Computed values

## rhombohedral dibismuth tritelluride [R-3m], Ag at an interstitial site, with the pure elements as reservoirs
r2SCAN+rVV10 with HSE06 band edges results
remark: a lower state may be missing; not checked against measurements
formation energy for E_F in the middle of the band gap: 0.31 eV
thermodynamically stable charge state at E_F = E_VBM + E_g/2: 1 e

## rhombohedral Bi3SbTe6 [R-3m], Li at an interstitial site, an ordered alloy, with the pure elements as reservoirs
r2SCAN+rVV10 with HSE06 band edges results
remark: a lower state may be missing; not checked against measurements
formation energy for E_F in the middle of the band gap: -1.35 eV
thermodynamically stable charge state at E_F = E_VBM + E_g/2: 1 e

## tetragonal GaAlSb2 [P-4m2], Ti substitutional on Ga, an ordered alloy, with the pure elements as reservoirs
r2SCAN+rVV10 with HSE06 band edges results
remark: not checked against measurements
formation energy for E_F in the middle of the band gap: 0.89 eV
thermodynamically stable charge state at E_F = E_VBM + E_g/2: 0.00 e

## cubic CaF2 (calcium difluoride) [Fm-3m], K substitutional on Ca, with the pure elements as reservoirs
r2SCAN with HSE06 band edges results
remark: not checked against measurements
formation energy for E_F in the middle of the band gap: 4.33 eV
thermodynamically stable charge state at E_F = E_VBM + E_g/2: -1 e